HfSnO4 [C2/m] by r²SCAN+D3(BJ) -> E_form -2.55 eV/atom
ScInGa2N4 [P3m1] by WC -> E_form -0.83 eV/atom